## orthorhombic NaPr(CO₃)₂ (space group Pmc2₁, No. 26)
r2SCAN results
ΔE_f: -2.3 eV atom⁻¹

## monoclinic La₂Ti₂O₇ (space group P2₁, No. 4)
r2SCAN results
ΔE_f: -3.6 eV atom⁻¹

## monoclinic SiS₂ (space group P2₁/c, No. 14)
rev-vdW-DF2 results
ΔE_f: -0.7 eV atom⁻¹
lab value: SiS2 (Ibam): formation enthalpy -250.6 kJ/mol (298 K)

## rhombohedral B₆P (space group R3̄m, No. 166)
r2SCAN results
ΔE_f: -0.3 eV atom⁻¹
lab value: formation enthalpy -129.7 kJ/mol, or -0.19204 eV/atom (298 K, from white phosphorus; uncertainty up to 25 kcal/mol; assumed Debye temperature used, vapour equilibrium)

## monoclinic Na₃Cu₂FeO₆ (space group C2/m, No. 12)
r2SCAN+U results
ΔE_f: -1.3 eV atom⁻¹

## tetragonal ordered In₀.₈₇₅Ga₀.₁₂₅As (space group P4̄m2, No. 115)
HSE06+D3 results
ΔE_f: -0.3 eV atom⁻¹

## tetragonal RbPrTe₄ (space group P4/nbm, No. 125)
r2SCAN results
ΔE_f: -1.2 eV atom⁻¹

## Ti7ReCo16Ge8 (space group Fm-3m)
r2SCAN results
ΔE_f: -0.4 eV atom⁻¹